Computed values

Formula, Space group, Case, Theory, Remark, Result, experiment
Ga2PdRu, Fm-3m, -, HISS, -, calculated band gap 0.0 eV, -
TiP4, C2/m, -, PET-OMat-S (machine-learned potential), -, shear modulus (Hill average) 50.61 GPa; Young's modulus (Hill average) 127.8 GPa; Poisson's ratio (Hill average) 0.263; longitudinal speed of sound in a polycrystal 6.896 km/s; transverse speed of sound in a polycrystal 3.912 km/s; elastic Debye temperature 501.2 K, -
CdHfO3 (cadmium hafnate), Cmcm, using the CaHfO3 cell parameters, HSE06, without LO-TO splitting, top optical phonon 693 cm⁻¹, -
Mg2SiO4, P-3m1, "+3.6% uniaxial strain along [11-20], other dimensions held", PBEsol, -, static permittivity 10, "unstrained Mg2SiO4 (olivine, Pnma): static permittivity 6"
InAl2GaO6, Cm, -, PBEsol, -, volume 11 Å³ per atom, -
Ti3Mo, Amm2, -, PET-OMat-S (machine-learned potential), -, lowest optical phonon at the zone centre (negative if imaginary) 92.93 cm⁻¹, -
Au3AgZn4, R-3m, +1.12% shear strain between [0001] and [11-20], HSE03, -, calculated band gap 0.0 eV, -
LiZn2GaAl, I-4m2, -, PBEsol, doubtful: the cell is unstable against strain in DFT, elastic constant C11 30.05 GPa; elastic constant C12 88.96 GPa; elastic constant C13 44.56 GPa; elastic constant C33 121.6 GPa; elastic constant C44 19.38 GPa, -
Ga4HgZnAg2Y2, C222, -, rVV10+U, -, volume 20 Å³ per atom, -
α′-gallium(III) sulfide, Cc, "(001) biaxial strain, ε∥ = +2.4%, ε⊥ = 0", r2SCAN, -, "energy relative to the unstrained cell 5.781 meV/atom; mean in-plane stress, positive in tension 1.638 GPa", -
YTeH, P-6m2, [0001] axis strained uniaxially by -1.2%, HSE06, -, calculated band gap 2.1 eV, -
Y2SeS, R3m, -, MACE-MPA-0 (machine-learned potential), -, energy of formation -1.9 eV per atom, -
Ga2Al3N3As2, Imm2, -, PBEsol, -, calculated band gap 0.0 eV, -
SnTe2 (tin ditelluride), I4/mmm, -, LDA (VWN), -, density of states within about 0.2 eV of the Fermi level 0.614 states/eV per atom, -
Zr6CuIn, Pm-3, -, PBEsol, -, bulk modulus 109 GPa, -
BiLi2Rb4Sb, Amm2, -, rev-vdW-DF2, -, volume 41 Å³ per atom, -